Simulation summary

compound & symmetry & case & method & remark & result \\
\hline
SiH2 adsorbed on Rh(111) & - & - & rev-vdW-DF2 & a bond is so stretched that an adsorbate may be little more than its pieces; some starts fell apart, so it may be short-lived & shortest interfacial Si–Rh bond, adsorbate Si to surface Rh 2.31 Å; shortest interfacial H–Rh bond, adsorbate H to surface Rh 1.63 Å; intra-adsorbate Si–H bond length 1.90 Å \\
gaseous GeH3(OH) & - & name: hydroxygermane & ωB97M-V//ωB97X-D3(BJ) & the ion is at best metastable & Ge 4p contribution to the orbital occupied by the extra electron at the optimized anion geometry 48 %; O 2p contribution to the orbital occupied by the extra electron at the optimized anion geometry 15 %; H 1s contribution to the orbital occupied by the extra electron at the optimized anion geometry 14 %; Ge 4s contribution to the orbital occupied by the extra electron at the optimized anion geometry 14 %; fraction of the relaxed anion's excess-electron orbital outside the occupied free-atom shells 7 %; rms radius of the added electron's orbital at the anion equilibrium geometry 2.3 Å \\
PdAl & P213 & (110) surface, outer planes as cut: Pd/AlPd/Al/Al at depths of 0.0/0.7/1.4/1.8 Å & RPBE//rev-vdW-DF2 & not checked against measurements & γ_surf 1.52 J m-2 \\
3C-SiC & #216 & scandium atom occupying a carbon lattice site (Sc_C), charge +1, Sc relaxed off the site, like an interstitial beside a vacancy & PBEsol & from a small supercell, whose images affect the defect strongly & smallest eigenvalue of the on-site force-constant matrix of Sc 23.1 eV/Å²; intermediate principal on-site spring constant k_mid of scandium 30.5 eV/Å²; on-site spring constant k_max of scandium in the direction of greatest stiffness 30.5 eV/Å² \\
amorphous InGaO_x (In/Ga = 2/1) & - & O atom (of a hydroxyl; neighbours Ga at 1.98 Å (which has 5 O), Ga at 2.10 Å (5 O), In at 2.14 Å (6 O); H at 1.005 Å; 1.01 Å from the defect) at interstitial H (charge +1; as a hydroxyl; nearest metals Ga at 2.5 Å, Ga at 2.6 Å, In at 2.7 Å, In at 2.8 Å and In at 2.9 Å) & HSE06 on r2SCAN geometries & such values missed their lab check; a learned potential made the glass & ¹⁷O quadrupolar coupling constant C_Q -4.35 MHz; η (EFG) 0.37 \\
reaction PtCl2(CO)2(g) + H2(g) → Pt(s) + 2 CO(g) + 2 HCl(g) & - & - & RPBE//rev-vdW-DF2 & this method missed its lab check, putting depositions too far uphill & reaction energy (electronic) 1.24 eV; Gibbs free energy of reaction at 200 °C and 1 bar partial pressure of each gas -0.20 eV; Gibbs free energy of reaction at 300 °C and 1 bar partial pressure of each gas -0.48 eV; Gibbs free energy of reaction at 400 °C and 1 bar partial pressure of each gas -0.75 eV \\
gaseous TeCl(NH2) & - & - & PBE0-D3(BJ) & - & dipole moment 1.96 D; HOMO level -6.36 eV; calculated HOMO/LUMO gap, ΔE_H-L 4.38 eV; ZPE 71.3 kJ mol⁻¹; entropy at 298 K and standard pressure 306 J/(mol K); harmonic frequency of the mode with the highest IR intensity 508 1/cm \\
antipolar orthorhombic (Pbca) HfO2 with Ba on 3.12% of the cation sites and compensating vacancies on 1.56% of the O sites & - & clamped to the polar phase's (001) plane at -2% biaxial strain, in its own lowest orientation, one quasi-random Hf31BaO63 cell & LDA & not checked against measurements & energy difference from the polar Pca2_1 film, E − E_film(Pca2_1) -48.1 meV per formula unit \\
hydroxylated monoclinic HfO2 (-111) surface with 2.3 terminal OH/nm² and 2.3 bridging OH/nm² & - & etch step HBr(g) → Br (on 1 Hf) + H (on 1 O) (HBr splitting its H-Br bond, starting over Hf and O), 1.31 nm² cell & r2SCAN+rVV10 & - & ZPE contribution to the adsorption energy of the unreacted adsorbed state 0.04 eV; zero-point contribution to the reaction energy, referenced to the separated reactants and taken to the product 0.18 eV \\
zinc-blende Si0.5Ge0.5 & - & sulfur atom occupying a silicon lattice site (S_Si), an ordered alloy, charge +2, atom: S with 4 Ge at 2.50 to 2.52 Å, part of the defect & HSE06 ΔSCF on r2SCAN geometries & such values missed their lab check, which had only other elements; one k-point can split like atoms by about 0.3 eV; less sure, as charge may have moved towards the hole & S 2p BE shift referenced to the sulfur-on-silicon defect with charge 0 1.33 eV \\
NMe3 adsorbed on β-Si3N4(0001) with 6.0 F and 6.0 NH per nm² & - & coverage 0.67 per nm², intact & r2SCAN+rVV10 & - & E_def,surf 0.02 eV; energy cost of distorting the adsorbate from its free geometry to its adsorbed geometry 0.01 eV; adsorbate-surface interaction energy E_int at the adsorbed geometry -0.57 eV; E_ads,nl (nonlocal dispersion part of the adsorption energy) -0.27 eV \\
adsorbed tungsten cluster of 6 atoms on clean GaN(10-10) & - & unreacted with the surface & r2SCAN+rVV10 & this method missed its lab check; a larger cell may hold a lower, longer shape; the flat form isn't level & energy of the heaped or upright form less the flat-lying form 0.27 eV \\
hexagonal WC & #187 & vacancy-assisted ruthenium migration, on W's site, paired with a vacancy of W & PBEsol on r2SCAN geometries & not checked against measurements; activation energies built on it missed their lab check & migration barrier within the (001) plane 4.30 eV; upper bound on the migration barrier for three-dimensional diffusion 4.31 eV; highest transition-state energy among the impurity hops, referenced to the ground-state impurity–vacancy complex 4.31 eV \\
SiO2 (amorphous, dried, strained and exposed Si, free OH: 1.4/nm²) & - & O atom (bonded to H and C; donating an H bond to O) of intact adsorbed CF3COOH, coverage 0.69 per nm² & PBEsol ΔSCF on r2SCAN+rVV10 geometries & its lab check passed, but had no case like this; one small patch, and a learned potential made the glass; the surface is metastable, as it has a lower form; at best metastable, as a reacted form is lower; less sure, as electrons probably drifted into a level that the hole pulls down & O 1s core-electron binding energy (CEBE) from the adsorbate-free substrate's vacuum level on a scale anchored to one measured line 540.97 eV; O 1s core-level shift with respect to the substrate line 2.80 eV \\
reaction AlCl2(SH)(g) → AlCl(SH)(g) + Cl(g) & - & - & B2GP-PLYP-D3(BJ)//ωB97X-D3(BJ) & not checked against measurements & ΔE_diss(0 K) 4.91 eV \\
interstitial O at the Σ9 (221)[1-10] symmetric tilt grain boundary in CsCl-type NiAl & - & 1.35 solute atoms per nm² & RPBE & not checked against measurements; a lower structure may exist & lowest segregation energy relative to the same kind of site in bulk NiAl (negative if bound) -1.77 eV \\
amorphous 5:1:3 indium-gallium-zinc oxide & - & O atom (neighbours Ga at 1.89 Å (which has 4 O), Zn at 2.10 Å (4 O), In at 2.24 Å (6 O), In at 2.27 Å (6 O)), defect-free, quenched sample 3, 1 eV broadening, energy scale calibrated to ZnO's measured peak & LAK with a full core hole on r2SCAN geometries & not checked against measurements; a learned potential made the glass & σ_peak (O K-edge absorption, 1st of 2 peaks) 1.09 Mb; maximum cross-section σ_max of O K-edge absorption peak 2 of 2 0.83 Mb \\
ZnO & - & lithium interstitial (Li_i), charge +1, no free-carrier scattering, 1e20 defects/cm³, averaged over directions & HSE06 (partly with r2SCAN force constants) + T-matrix and Boltzmann transport & the same calculation in r2SCAN missed its lab check on dopants that give free carriers; the defect's scattering is probably a little low & lattice thermal conductivity κ_L at 300 K with the defect modeled as a massless force-constant perturbation 43.0 W/m-K \\
Mo (110), bare & - & Mo(CO)6 adsorbed on a full inhibitor layer of isopropanol (bound by iPrOH → C3H7O* + ½ H2; 3.9 per nm²), less one molecule per cell,, 1.54 nm² cell & r2SCAN+rVV10 & - & nearest-neighbor distance from the molecule's O to surface Mo 2.32 Å; vertical distance of the precursor's Mo above the undisturbed layer's highest heavy atom 2.0 Å; net molecular charge in the adsorbed state (Bader partitioning) -0.28 e \\
Ni substituting for Si at the coincidence interface of Pnma NiSi(010) with Ta-terminated WC-type TaN(0001) & - & substituting for Si 1.0 Å from the interface plane, one antisite atom per 1.42 nm², matched at 5:19 surface cells, rotated by 7.4°, TaN strained by 3.5% and -3% & r2SCAN & not checked against measurements; an idealized interface, with no sites tried inside the TaN & ΔE_seg from a substitutional site in bulk NiSi (negative = attractive) -1.37 eV \\
Zn in place of one Si atom 2.5 Å below the Si-terminated tetragonal MoSi2(112) surface & - & - & RPBE on rescaled rev-vdW-DF2 geometries & the same calculation in rev-vdW-DF2 missed its lab check on pure metals & substitutional formation energy E_form (Zn supplied by solid zinc, Si removed to solid silicon) 1.16 eV; ΔE_seg (this site minus the equivalent site at 4.4 Å depth) -0.08 eV \\
product-complex minimum on the gas-phase potential energy surface for the protolysis Ir(CH2CHCH2)(CO)3 + N2H4 → Ir(NH2NH)(CO)3 + CH3CHCH2 & - & singlet & ωB97M-V//ωB97X-D3(BJ) & not checked against measurements & H(298 K) − ΣH(free reactants, 298 K) -2.3 kJ mol⁻¹ \\
2H-MoS2 & - & indium atom occupying a molybdenum lattice site (In_Mo) & HSE06 & a lower state may be missing; not checked against measurements & highest stable defect charge state 0.00 e \\
ion-pair production in the gas phase (e + NiOI → NiI⁺ + O⁻ + e) & - & - & PBE0-D3(BJ)//ωB97X-D3(BJ) & not checked against measurements; a ground state's spin is unsure & E_th (thermochemical, 0 K) 10.28 eV \\